{"formula": "tetragonal Rh2WO6", "sg": "No. 136", "xc": "r2SCAN+U", "formation energy [eV per atom]": -1.53}
{"formula": "monoclinic ScZr3N3", "sg": "No. 8", "case": "spin-orbit: if heavy", "xc": "r2SCAN meta-GGA", "Allen-Dynes logarithmic average frequency ωln (r2SCAN, any SOC correction included) [meV]": 30.8, "clean-limit London penetration depth (r2SCAN, with any spin-orbit correction) [nm]": 72, "r2SCAN superconducting coherence length in the clean limit, including any spin-orbit correction [nm]": 4286, "product λ⟨ω²⟩ of EPC constant and mean square phonon frequency in r2SCAN, with any SOC correction [meV²]": 525}
{"formula": "Ag3Cu5O4", "sg": "C2/m", "case": "temperature: 600, bands: hse06, carriers: electrons, doping: 19", "xc": "perturbation theory (r2SCAN+U)", "high-frequency dielectric constant used as input to AMSET": 6.9}
{"formula": "Sn4AsP3", "sg": "P-3", "xc": "r2SCAN+rVV10", "K0 [GPa]": 28}
{"formula": "orthorhombic PrFeN2", "sg": "No. 63", "xc": "HSE06 hybrid DFT", "remark": "4f levels left out", "calculated electronic band gap [eV]": 0.85}
{"formula": "Cu2ZnSiTeS3", "sg": "Cm", "xc": "r2SCAN meta-GGA", "shear modulus of elasticity [GPa]": 34, "E [GPa]": 90}
{"formula": "hexagonal Y2InB2", "sg": "No. 187", "xc": "r2SCAN meta-GGA", "volume [Å3/atom]": 18.0}
{"formula": "orthorhombic HoCuO3", "sg": "No. 62", "xc": "r2SCAN+U", "remark": "4f levels left out", "calculated absorption onset relative to the band gap [eV]": 0.12, "birefringence (λ = 589 nm)": 0.252, "RI at 589 nm": 2.22}
{"formula": "(110)-oriented tetragonal CuBe2BS4 surface", "sg": "No. 111", "xc": "r2SCAN meta-GGA", "surface energy σ [J m-2]": 0.45}
{"formula": "orthorhombic MgSnVO3F3", "sg": "No. 31", "xc": "HSE06 hybrid DFT", "calculated electronic band gap [eV]": 2.73}
{"formula": "rhombohedral TaNbO3F3", "sg": "No. 160", "xc": "r2SCAN meta-GGA", "K0 [GPa]": 142}
{"formula": "orthorhombic Ba2Pt2Au", "sg": "No. 71", "xc": "r2SCAN meta-GGA", "theoretical density [g/cm³]": 10.96, "E_hull (compound itself excluded from the hull) [meV atom⁻¹]": 52, "cohesive energy Ec [eV per atom]": 4.58, "DOS at EF [per eV per atom]": 0.32}
{"formula": "orthorhombic HfOS", "sg": "No. 62", "case": "wavelength: 355, thickness: 2000, diameter: 80, bias: 5, gap: HSE06, bands: semilocal", "xc": "AMSET (on r2SCAN's bands)", "μn (photodiode) [cm²/Vs]": 26.3, "μh (photodiode) [cm²/Vs]": 42.9}
{"formula": "trigonal CdPtTe2Cl2", "sg": "No. 164", "xc": "r2SCAN+rVV10", "net magnetic moment μ [μB/atom]": 0.00}
{"formula": "hexagonal K2NiF6", "sg": "No. 186", "case": "temperature: 300", "xc": "Boltzmann equation in r2SCAN", "r2SCAN direction-averaged lattice thermal conductivity κL at 300 K [W m-1 K-1]": 0.94, "minimum over directions of the lattice thermal conductivity κl at 300 K from r2SCAN Boltzmann transport [W m-1 K-1]": 0.80, "κL anisotropy (max/min) at 300 K from the r²SCAN phonon BTE": 1.25, "mean ratio of phonon line width to phonon frequency at 300 K (DFT-BTE, r2SCAN) [%]": 7.00, "fractional contribution of intermode tunnelling to κph at T = 300 K from the phonon Boltzmann equation in r2SCAN [%]": 22.00}
{"formula": "Pt2HfO6", "sg": "Pnnm", "xc": "HSE06 hybrid DFT", "calculated smallest direct gap [eV]": 2.40}